Simulation summary

At the rev-vdW-DF2 level, the elementary step Co(CH2CHCH2)* → Co(CH2CHCH)* + H* at the Co/Si-terminated (110) surface of CoSi2 (remark: the surface itself rearranges) shows a transition-state C–H bond length for the bond being broken of 1.86 Å, a modulus of the imaginary harmonic frequency of the transition structure on a rigid slab of 560 cm⁻¹, a net adsorbate charge at the transition state from Bader analysis of -1.01 e and a zero-point energy contribution to the forward activation barrier of -0.16 eV. According to rev-vdW-DF2, the loss of one H atom from adsorbed CH2CH(CH)O to the Rh(100) surface, leaving CHCH(CH)O* and H* has a transition-state C–H bond length for the bond being broken of 1.60 Å, a modulus of the imaginary harmonic frequency of the transition structure on a rigid slab of 781 cm⁻¹, a net adsorbate charge at the transition state from Bader analysis of -0.74 e and a zero-point energy contribution to the forward activation barrier of -0.15 eV. At the rev-vdW-DF2 level, the elementary step Ir(hfac)(CO)2* → Ir(CF3C(O)CC(CF3)O)(CO)2* + H* on CO-precovered Ir(211) (7.7 CO/nm²) (1.82 nm² cell, hfac: hexafluoroacetylacetonate) shows a transition-state C–H bond length for the bond being broken of 1.58 Å, a modulus of the imaginary harmonic frequency of the transition structure on a rigid slab of 829 cm⁻¹, a net adsorbate charge at the transition state from Bader analysis of -0.51 e and a zero-point energy contribution to the forward activation barrier of -0.16 eV. According to rev-vdW-DF2, the reaction Zr(CH3CH(CH2)CH3)I3* → Zr(CH3C(CH2)CH3)I3* + H* on Al-terminated D023-ZrAl3(110) (remark: the barrier may be too low, as DFT didn't follow the whole path) has a transition-state C–H bond length for the bond being broken of 1.53 Å, a modulus of the imaginary harmonic frequency of the transition structure on a rigid slab of 564 cm⁻¹, a net adsorbate charge at the transition state from Bader analysis of -1.14 e and a zero-point energy contribution to the forward activation barrier of -0.14 eV. At the rev-vdW-DF2 level, the reaction Ru(C2H5)Cp(CO)2* → Ru(CH3CH)Cp(CO)2* + H* on Ru(10-15) precovered with 8.9 O per nm² (cell cross-section 1.69 nm^2) (remark: the layer has a lower arrangement that the search missed; the layer rearranges into a higher form than its reference, and a lower one may exist; the search may have missed a lower arrangement of the layer) shows a transition-state C–H bond length for the bond being broken of 1.49 Å, a modulus of the imaginary harmonic frequency of the transition structure on a rigid slab of 698 cm⁻¹, a net adsorbate charge at the transition state from Bader analysis of 0.31 e and a zero-point energy contribution to the forward activation barrier of -0.13 eV. At the rev-vdW-DF2 level, the reaction Mo(C6H6)2* → Mo(cyclo[CCHCHCHCHCH])(C6H6)* + H* on Si-terminated tetragonal MoSi2(112) precovered with 1.2 C6H6 per nm² (cell cross-section 1.65 nm^2) shows a transition-state C–H bond length for the bond being broken of 1.21 Å, a modulus of the imaginary harmonic frequency of the transition structure on a rigid slab of 24 cm⁻¹, a net adsorbate charge at the transition state from Bader analysis of 0.03 e and a zero-point energy contribution to the forward activation barrier of -0.09 eV. At the rev-vdW-DF2 level, the dissociation of adsorbed Nb(CH3)3Cl2 into adsorbed Nb(CH2)(CH3)2Cl2 and H on the Cl-covered, Si-terminated NbSi2(10-12) surface (7.8 Cl nm⁻²) (1.53 nm² cell) (remark: the layer has a lower arrangement that the search missed; the surface itself rearranges; the layer rearranges into a higher form than its reference, and a lower one may exist) shows a transition-state C–H bond length for the bond being broken of 1.85 Å, a modulus of the imaginary harmonic frequency of the transition structure on a rigid slab of 309 cm⁻¹, a net adsorbate charge at the transition state from Bader analysis of -1.36 e and a zero-point energy contribution to the forward activation barrier of -0.02 eV. According to rev-vdW-DF2, the reaction Sc(MeCp)3* → Sc(cyclo[C(CH2)CHCHCHCH])(MeCp)2* + H* on Al/Sc-terminated Al3Sc(111) precovered with 15.3 Al per nm² (cell cross-section 2.03 nm^2) (remark: the surface itself rearranges) has a transition-state C–H bond length for the bond being broken of 1.62 Å, a modulus of the imaginary harmonic frequency of the transition structure on a rigid slab of 1080 cm⁻¹, a net adsorbate charge at the transition state from Bader analysis of -1.02 e and a zero-point energy contribution to the forward activation barrier of -0.19 eV. According to rev-vdW-DF2, the elementary step C2H5* → CH3CH* + H* at the Al/Ru-terminated (110) surface of RuAl has a transition-state C–H bond length for the bond being broken of 1.57 Å, a modulus of the imaginary harmonic frequency of the transition structure on a rigid slab of 786 cm⁻¹, a net adsorbate charge at the transition state from Bader analysis of -0.51 e and a zero-point energy contribution to the forward activation barrier of -0.12 eV. At the rev-vdW-DF2 level, the reaction Pt(CH2CHCH2)2* → Pt(CH2CHCH2)(CH2CHCH)* + H* on Si-terminated PtSi(011) (axes b < a < c) precovered with 3.8 CH2CHCH2 per nm² (1.58 nm² cell) (remark: the layer rearranges into a higher form than its reference, and a lower one may exist) shows a transition-state C–H bond length for the bond being broken of 1.59 Å, a modulus of the imaginary harmonic frequency of the transition structure on a rigid slab of 1326 cm⁻¹, a net adsorbate charge at the transition state from Bader analysis of -1.58 e and a zero-point energy contribution to the forward activation barrier of -0.19 eV. According to rev-vdW-DF2, the reaction CH3C(CH2)O* → CH3C(CH)O* + H* on W(110) has a transition-state C–H bond length for the bond being broken of 1.53 Å, a modulus of the imaginary harmonic frequency of the transition structure on a rigid slab of 1078 cm⁻¹, a net adsorbate charge at the transition state from Bader analysis of -1.26 e and a zero-point energy contribution to the forward activation barrier of -0.12 eV. At the rev-vdW-DF2 level, CH3C(CH2)CH3* → CH3C(CH2)CH2* + H* on the Al-terminated Ni2Al3(10-11) surface shows a transition-state C–H bond length for the bond being broken of 1.74 Å, a modulus of the imaginary harmonic frequency of the transition structure on a rigid slab of 680 cm⁻¹, a net adsorbate charge at the transition state from Bader analysis of -1.44 e and a zero-point energy contribution to the forward activation barrier of -0.14 eV. According to rev-vdW-DF2, the reaction Co(Me-amd)2* → Co(CH3NC(CH3)NCH2)(Me-amd)* + H* on Co/Si-terminated CoSi(100) precovered with 6.4 Cl per nm² (1.56 nm² cell, Me-amd: N,N'-dimethylacetamidinate) (remark: the barrier may be far too high, as the path may not begin at the reactant's lowest pose; the surface itself rearranges; the layer rearranges into a higher form than its reference, and a lower one may exist; the barrier may be too low, as DFT didn't follow the whole path) has a transition-state C–H bond length for the bond being broken of 1.51 Å, a modulus of the imaginary harmonic frequency of the transition structure on a rigid slab of 783 cm⁻¹, a net adsorbate charge at the transition state from Bader analysis of -0.80 e and a zero-point energy contribution to the forward activation barrier of -0.15 eV. At the rev-vdW-DF2 level, CH3C(CH2)NCCH3* → CH3CNC(CH2)CH2* + H* on θ-CuAl2(101) (Al/Cu-terminated) shows a transition-state C–H bond length for the bond being broken of 1.62 Å, a modulus of the imaginary harmonic frequency of the transition structure on a rigid slab of 1076 cm⁻¹, a net adsorbate charge at the transition state from Bader analysis of -1.89 e and a zero-point energy contribution to the forward activation barrier of -0.20 eV. At the rev-vdW-DF2 level, the H-loss step CH3OH* → CH2OH* + H* on the ScSi(010) slab (Sc/Si-terminated, bulk cell edges c < a < b) shows a transition-state C–H bond length for the bond being broken of 1.67 Å, a modulus of the imaginary harmonic frequency of the transition structure on a rigid slab of 993 cm⁻¹, a net adsorbate charge at the transition state from Bader analysis of -0.75 e and a zero-point energy contribution to the forward activation barrier of -0.21 eV. At the rev-vdW-DF2 level, CH3OH* dissociation into CH2OH* + H* on the Mo(110) surface at an acac coverage of 2.3 nm⁻² (1.75 nm² cell, acac: acetylacetonate) (remark: the layer has a lower arrangement that the search missed; the barrier may be too high, as the path starts above the reactants' lowest state) shows a transition-state C–H bond length for the bond being broken of 1.52 Å, a modulus of the imaginary harmonic frequency of the transition structure on a rigid slab of 813 cm⁻¹, a net adsorbate charge at the transition state from Bader analysis of -0.44 e and a zero-point energy contribution to the forward activation barrier of -0.19 eV.